First-principles data

When CaIn2SnO6 (space group R3) (+0.75% biaxial strain in the (10-10) plane) is calculated with DFT (r2SCAN), the energy difference ΔE with respect to the unstrained lattice is 1.068 meV per atom and the average in-plane stress (tensile positive) is 1.746 GPa.

When Sr2Ag2AsPO8 (space group Amm2) (+2% uniaxial strain along [010], other dimensions held) is calculated with PET-MAD-S 1.6 (machine-learned potential), the energy difference ΔE with respect to the unstrained lattice is 2.432 meV per atom and the uniaxial stress (+ tensile, − compressive) is 2.611 GPa.

When tetragonal ordered Mg<sub>0.75</sub>Zn<sub>0.25</sub>O (space group #129) ((001) in-plane biaxial strain of -0.75%) is calculated with DFT (PBEsol), the energy difference ΔE with respect to the unstrained lattice is 1.184 meV per atom and the average in-plane stress (tensile positive) is -2.459 GPa.

When LiNbO2 (space group P63/mmc) (+2% uniaxial strain along [11-20]) is calculated with PET-MAD-S 1.6+D3(BJ) (machine-learned potential), the energy difference ΔE with respect to the unstrained lattice is 3.974 meV per atom and the uniaxial stress (+ tensile, − compressive) is 6.675 GPa.

We ran rVV10 on NaCl-type cadmium sulfide (+1% biaxial strain parallel to (110), zero out-of-plane strain) and found that its energy difference ΔE with respect to the unstrained lattice is 2.161 meV per atom and its average in-plane stress (tensile positive) is 1.605 GPa.

When tetragonal Cd<sub>2</sub>SiS<sub>4</sub> (space group #121) (+2% strain applied along the [100] axis) is calculated with DFT (LDA), the energy difference ΔE with respect to the unstrained lattice is 0.776 meV per atom and the uniaxial stress (+ tensile, − compressive) is 0.608 GPa.

When trigonal Hf<sub>2</sub>SnS<sub>3</sub>Se<sub>3</sub> (space group #156) ((0001) in-plane biaxial strain of -1.5%) is calculated with vdW-DF-C09, the energy difference ΔE with respect to the unstrained lattice is 5.135 meV per atom and the average in-plane stress (tensile positive) is -2.387 GPa.

We ran PET-OMat-S (machine-learned potential) on rhombohedral Ca<sub>2</sub>RhPt<sub>3</sub> (space group #166) (sheared by +4.5% between the [1-100] and [0001] axes) and found that its energy difference ΔE with respect to the unstrained lattice is 6.521 meV per atom and its shearing stress (τ) is 2.475 GPa.

When rhombohedral IGZO (InGaZnO<sub>4</sub>) (space group #160) ((0001) in-plane biaxial strain of +2%) is calculated with PET-OMat-S (machine-learned potential), the energy difference ΔE with respect to the unstrained lattice is 6.875 meV per atom and the average in-plane stress (tensile positive) is 4.354 GPa.

We ran DFT (LDA) on wurtzite magnesium telluride (-3% strain applied along the [11-20] axis) and found that its energy difference ΔE with respect to the unstrained lattice is 3.241 meV per atom and its uniaxial stress (+ tensile, − compressive) is -1.078 GPa.

We ran r²SCAN+rVV10 on rhombohedral Pb<sub>4</sub>CdSTe<sub>4</sub> (space group #166) (+3% strain applied along the [1-100] axis) and found that its energy difference ΔE with respect to the unstrained lattice is 3.880 meV per atom and its uniaxial stress (+ tensile, − compressive) is 1.296 GPa.

When SC16 gallium arsenide (space group #205) ((111) in-plane biaxial strain of +1.5%) is calculated with bond-order (force field), the energy difference ΔE with respect to the unstrained lattice is -4.203 meV per atom and the average in-plane stress (tensile positive) is 0.861 GPa.

When CrC (space group Fm-3m) (+1.6% biaxial strain in the (110) plane, other dimensions held) is calculated with PET-OMat-S (machine-learned potential), the energy difference ΔE with respect to the unstrained lattice is 9.004 meV per atom and the average in-plane stress (tensile positive) is 9.872 GPa.

When AgLi2LaP2 (space group P-3m1) (+3% uniaxial strain along [0001], other dimensions held) is calculated with r²SCAN+SOC, the energy difference ΔE with respect to the unstrained lattice is 6.443 meV per atom and the uniaxial stress (+ tensile, − compressive) is 3.663 GPa.

We ran DFT (PBEsol) on monoclinic ordered MgS<sub>0.25</sub>Te<sub>0.75</sub> (space group #8) (+2% biaxial strain parallel to (001), zero out-of-plane strain) and found that its energy difference ΔE with respect to the unstrained lattice is 6.460 meV per atom and its average in-plane stress (tensile positive) is 1.644 GPa.

When zinc-blende GaN (space group F-43m) (+3% uniaxial strain along [111], other dimensions held) is calculated with DFT (LDA), the energy difference ΔE with respect to the unstrained lattice is 12.06 meV per atom and the uniaxial stress (+ tensile, − compressive) is 11.34 GPa.

When triclinic ordered Mo<sub>0.75</sub>W<sub>0.25</sub>O<sub>3</sub> (space group #1) ((001) in-plane biaxial strain of -1.5%) is calculated with DFT (PBEsol), the energy difference ΔE with respect to the unstrained lattice is 0.600 meV per atom and the average in-plane stress (tensile positive) is -0.661 GPa.

We ran DFT (LDA) on Janus SnSSe (ε = +3% along [11-20], all other strain components zero) and found that its energy difference ΔE with respect to the unstrained lattice is 6.821 meV per atom and its uniaxial stress (+ tensile, − compressive) is 3.258 GPa.

We ran MACE-MPA-0 (machine-learned potential) on tetragonal Ba<sub>2</sub>IrZnN (space group #123) (-2% strain applied along the [110] axis) and found that its energy difference ΔE with respect to the unstrained lattice is 0.588 meV per atom and its uniaxial stress (+ tensile, − compressive) is -0.349 GPa.

We ran WC on Au3VSe4 (space group P-43m) (+1.5% biaxial strain in the (110) plane, other dimensions held) and found that its energy difference ΔE with respect to the unstrained lattice is 2.659 meV per atom and its average in-plane stress (tensile positive) is 1.120 GPa.

When rhombohedral Pb<sub>5</sub>S<sub>2</sub>Se<sub>2</sub>Te (space group #160) (-1% strain applied along the [0001] axis) is calculated with AM05, the energy difference ΔE with respect to the unstrained lattice is 0.426 meV per atom and the uniaxial stress (+ tensile, − compressive) is -0.470 GPa.

When orthorhombic PbSnSeS (space group #25) ((100) in-plane biaxial strain of +2%) is calculated with DFT (PBEsol), the energy difference ΔE with respect to the unstrained lattice is 5.952 meV per atom and the average in-plane stress (tensile positive) is 1.760 GPa.

When beta-tin (-3.6% strain applied along the [100] axis) is calculated with PET-OMat-S (machine-learned potential), the energy difference ΔE with respect to the unstrained lattice is 1.908 meV per atom and the uniaxial stress (+ tensile, − compressive) is -0.796 GPa.

We ran DFT (r2SCAN) on trigonal Ca<sub>3</sub>Cu<sub>2</sub>Zn<sub>2</sub>P<sub>4</sub> (space group #164) (-1.5% strain applied along the [0001] axis) and found that its energy difference ΔE with respect to the unstrained lattice is 1.419 meV per atom and its uniaxial stress (+ tensile, − compressive) is -1.642 GPa.